We ran r2SCAN meta-GGA on an O vacancy with 2 of its neighboring O swapped for 2 N, near the a-HfO2/a-In3GaZn2O8 interface (0.1 angstroms inside the HfO2 (amorphous) from interface 1) (remark: one site in one model; the glass itself may hold the carrier; involves a charge at which two N have bonded as N2 or its anion; the defect moves or rebonds away from this site; the same calculation in HSE06 missed its lab check) and found that its +5/+3 trap level above the valence band edge of amorphous In3GaZn2O8 is 0.34 eV.